r2SCAN+U predicts that Mg2VO2(BO3) [Pbam, orthorhombic] has a hull distance of 0.0 meV atom⁻¹ and a calculated density of 3.70 g/cm^3.

r2SCAN+rVV10 gives K3H2Cl [P-3m1, trigonal] a ΔE(VB1–VB2) of 0.00 eV.

r²SCAN gives CaPdAgZn [R3m] a modulus of the zinc nuclear quadrupole coupling e²Qq/h of 20.8 MHz and a frequency of the uppermost Zn NQR line of 6.24 MHz.

r²SCAN predicts that Zr2GaSb3 [P-4m2, tetragonal] has an imaginary part of the dielectric constant due to interband transitions at 3 eV of 22 and an imaginary part of the dielectric constant due to interband transitions at 5 eV of 13.

r²SCAN gives Sc8Ru2Sn [Imm2, orthorhombic] a number of 5p electrons per tin atom in filled states of 3.5 and a DOS-weighted average of E − E_F over occupied Sn 5p states of -2.86 eV.

r²SCAN predicts that Y3GaN2 [P6_3/mmc, hexagonal] has an avg. Bader charge (Y) of 1.79 e, an avg. Bader charge (Ga) of -1.35 e and an avg. Bader charge (N) of -2.01 e.

r2SCAN + spin-orbit coupling predicts that Y2SnF8 [C2/m, monoclinic] has a spin splitting ΔE_VB of 0.00 meV, a valence-band linear Rashba/Dresselhaus spin-splitting coefficient of 0.00 eV Å, a conduction-electron spin splitting of 0.00 meV and a spin-splitting strength α in the conduction band of 0.00 eV Å.

r²SCAN predicts that HoV6Sn6 [P6/mmm, hexagonal] has a worst-axis resistivity scaling figure of merit ρ_0 × λ of 54.9 ×10⁻¹⁶ Ω m².